Computed values

We ran r2SCAN meta-GGA on LaNiZnGe2 (space group #119) (at the lattice parameters of LaPdZnGe2) and found that its phonon-limited resistivity at 300 K is 38.3 μΩ cm.
We ran HSE06 hybrid DFT on SrZn2GaSi (space group #107) and found that its density of states within about 0.2 eV of the Fermi level is 0.199 states/eV per atom.
When Sr2PtH4 (space group #139) is calculated with optB88-vdW, the bulk modulus is 46 GPa.
We ran HSE06 hybrid DFT on ZrIr5P (space group #123) and found that its calculated band gap is 0.00 eV.